First-principles data

At the r2SCAN+rVV10 level, Cu4IrNiAl6 (P4mm) shows a D(E) averaged from about 0.4 eV below to about 0.4 eV above E_F of 0.237 states/eV per atom. According to LAK, Al6PSb5 (Pmmm) (at 6 GPa) has a D(E) averaged from about 0.4 eV below to about 0.4 eV above E_F of 0.402 states/eV per atom. At the PBEsol level, Sc2Ni9Ga (No. 123) (-1.2% (001) biaxial strain) shows a D(E) averaged from about 0.4 eV below to about 0.4 eV above E_F of 0.975 states/eV per atom, a spin polarization around the Fermi energy of -19.57 %, a highest spin moment of any atom of 0.284 μB, an E_strain of 2.308 meV atom⁻¹ and a mean in-plane normal stress in the tension-positive convention of -2.520 GPa. At the HSE12s+SOC level, HfPtGe (No. 62) (with the lattice vectors of WPtGe) shows a D(E) averaged from about 0.4 eV below to about 0.4 eV above E_F of 0.197 states/eV per atom. At the PBEsol level, Zn2SbTi3O8 (No. 166) shows a D(E) averaged from about 0.4 eV below to about 0.4 eV above E_F of 0.352 states/eV per atom, a Hill-averaged shear modulus G_H of 63.25 GPa, a VRH Young's modulus of 166.1 GPa, a second-order elastic constant C11 of 219.0 GPa, a second-order elastic constant C12 of 105.9 GPa and a second-order elastic constant C13 of 98.20 GPa. At the WC level, NiVO4 (No. 13) (at 4.5 GPa) shows a D(E) averaged from about 0.4 eV below to about 0.4 eV above E_F of 0.415 states/eV per atom, a spin polarization around the Fermi energy of 39.86 % and a highest spin moment of any atom of 0.681 μB. At the r2SCAN level, Hg3SnTe3S (No. 8) shows a D(E) averaged from about 0.4 eV below to about 0.4 eV above E_F of 0.267 states/eV per atom. At the HSE06 level, FeIn5 (No. 140) shows a D(E) averaged from about 0.4 eV below to about 0.4 eV above E_F of 0.374 states/eV per atom, a spin polarization around the Fermi energy of -14.01 % and a highest spin moment of any atom of 3.122 μB. At the r2SCAN level, Y2Pt (Pnma) (-1% biaxial strain in the (100) plane) shows a D(E) averaged from about 0.4 eV below to about 0.4 eV above E_F of 0.899 states/eV per atom, an E_strain of 1.932 meV atom⁻¹ and a mean in-plane normal stress in the tension-positive convention of -1.169 GPa. According to MS0, CrAu3 (No. 221) (↑↑↓ spin order) has a D(E) averaged from about 0.4 eV below to about 0.4 eV above E_F of 0.404 states/eV per atom, a spin polarization around the Fermi energy of 2.86 %, a highest spin moment of any atom of 3.868 μB and a relative energy (ferromagnetic start = 0) of 33.54 meV per Cr atom. According to PBEsol, ordered Hf0.8Zr0.2Mn (No. 123) (alternating spin-up and spin-down (100) planes) (remark: doubtful) has a D(E) averaged from about 0.4 eV below to about 0.4 eV above E_F of 1.416 states/eV per atom. According to SOGGA, ZrTi6C2N5 (No. 8) (uniaxial [010] strain of -2%) has a D(E) averaged from about 0.4 eV below to about 0.4 eV above E_F of 0.336 states/eV per atom. At the PBEsol level, Sr2NiSi3 (No. 189) (with the lattice vectors of Ba2NiSi3) shows a D(E) averaged from about 0.4 eV below to about 0.4 eV above E_F of 0.353 states/eV per atom. At the vdW-DF-C09 level, Ca8Hg6AlCd (No. 65) shows a D(E) averaged from about 0.4 eV below to about 0.4 eV above E_F of 0.590 states/eV per atom. At the SOGGA11 level, Nb6Mo5Al (No. 71) shows a D(E) averaged from about 0.4 eV below to about 0.4 eV above E_F of 0.643 states/eV per atom. At the HSE06 level, ordered Hf0.5Ti0.5Cr2 (No. 51) (uniaxial [100] strain of -4.5%) shows a D(E) averaged from about 0.4 eV below to about 0.4 eV above E_F of 0.445 states/eV per atom, an E_strain of 18.28 meV atom⁻¹ and a uniaxial stress σ (positive in tension) of -8.841 GPa.